First-principles data

Calculations on an ultrathin sheet of ZrSn2S3Se3 in No. 8 (2-layer-thick film) with rev-vdW-DF2 (remark: doubtful) yield an ionization energy of 5.9 eV.
With PBEsol, we obtain for a neutral selenium-on-molybdenum antisite defect (Se_Mo) in ordered W0.5Mo0.5Se1.5Te0.5 in No. 156 (24-site supercell, all Δμ = 0 relative to the elemental phases) (remark: doubtful: it includes the strain energy of another functional's geometry) a ΔEf of 4.5 eV.
With PBEsol, we obtain for a neutral nitrogen vacancy (V_N) (site 4 of 4) in Ga2AlN2P in No. 8 (24-site supercell, all Δμ = 0 relative to the elemental phases) a ΔEf of 2.6 eV.
Calculations on a (10-10) slab of Zr2AlN MAX phase (14.1 Å slab) with PBE yield a near-Fermi-level density of states (DOS, window half-width ≈ 0.2 eV) of 0.627 states/eV per atom.